Cd4HgS5 in P3m1, +0.8% [0001] uniaxial strain | DFT (PBEsol) | hole mass (harmonic mean over directions) 0.251 m_e | energy relative to the unstrained cell 0.278 meV/atom | uniaxial stress, positive in tension 0.529 GPa